Calculated properties

CCSD(T)//ωB97X-D3(BJ) predicts that the gas-phase dissociative electron attachment e⁻ + Ge(NHMe)(NEtMe) → Ge(NHMe)⁻ + NEtMe (remark: not checked against measurements; a ground state's spin is unsure) has a thermochemical reaction threshold ΔE(0 K) of 2.88 eV.

r2SCAN gives Hf0.25Zr0.75O2:La (12.5 cat%) in the monoclinic P21/c phase with compensating V_O on 3.12% of sites (stress-free, one quasi-random Zr21Hf7La4O62 cell) (remark: not checked against measurements) an ε_∞ (mean) of 4.68.

HSE06 gives a C vacancy with added 4 H near the interface of nitrided SiO2 on the polar faces of 4H-SiC (3.8 Å into the 4H-SiC from interface 1, the Si face, (0001), of 4H-SiC against nitrided SiO2) (remark: one site in one model; a metastable level; this method missed its lab check) a +2/+1 trap level above the valence band edge of 4H-SiC of 1.55 eV.

G0W0@ωB97X-D3(BJ)//ωB97X-D3(BJ) gives gaseous PCl2(NCO) (name: dichloro(isocyanato)phosphine) an ionization energy of occupied level 7, counted from the highest, degenerate levels grouped of 14.3 eV, an ionization energy of occupied level 8, counted from the highest, degenerate levels grouped of 15.2 eV, an ionization energy of occupied level 9, counted from the highest, degenerate levels grouped of 16.8 eV, an ionization energy of occupied level 10, counted from the highest, degenerate levels grouped of 16.9 eV, an ionization energy of occupied level 11, counted from the highest, degenerate levels grouped of 17.1 eV and an ionization energy of occupied level 12, counted from the highest, degenerate levels grouped of 18.2 eV.

PBEsol (partly with r²SCAN force constants) + T-matrix and Boltzmann transport predicts that a Re-for-Ga substitution (ReGa) in wurtzite GaN (charge +2, 2 unpaired electrons, no free-carrier scattering, 1e20 defects/cm³, averaged over directions) (remark: the same calculation in r2SCAN missed its lab check on dopants that give free carriers; the defect's scattering is probably a little low; leaves out scattering by the defect's spin or reorientation; from a small supercell, whose images affect the defect strongly) has a κ_L at 200 K of 117 W m-1 K-1, a κ_L at 400 K of 67.0 W m-1 K-1 and a κ_L at 600 K of 49.6 W m-1 K-1.

r2SCAN predicts that a Si vacancy defect near the (111) Si/SiO2 interface (0.9 Å into the Si from interface 1, at a site bonded to 1 O + 3 Si) (remark: one site in one model; includes a wider rearrangement of the stack; the carrier is trapped on other atoms nearby; its rebonding leaves an atom further out short of a bond; a broken-symmetry spin state; the same calculation in HSE06 missed its lab check) has a defect effective U parameter centered on charge state -1 of 0.67 eV.

r2SCAN predicts that an O atom (bonded to 1 Ga and 3 Zn at 1.91 to 2.02 Å) in non-crystalline Ga-Zn oxide of metal composition Ga:Zn = 1:2 (defect-free, quenched sample 4) (remark: such values missed their lab check; a learned potential made the glass; the sign means little, as η is near 1) has a ¹⁷O quadrupole coupling C_Q (eQV_zz/h) of -1.54 MHz and an EFG asymmetry parameter η of 0.99.

r²SCAN-D4/SMD//B3LYP-D4 gives the aqueous-phase attack of the H2PO4⁻ ion that cleaves the Si–N bond of Si(NHSiH3)F2-NHSiH3 (a cluster representing silicon nitride) (3 further explicit waters, etchant at 1 mol/L, an alternative to the lowest path found, associative path) (remark: this method missed its lab check; ωB97M-V's Si-N barriers are far below those from measured etch rates) a maximum Gibbs energy rise from the reactants or any minimum to a later transition state at 25 °C of 37.7 kJ/mol.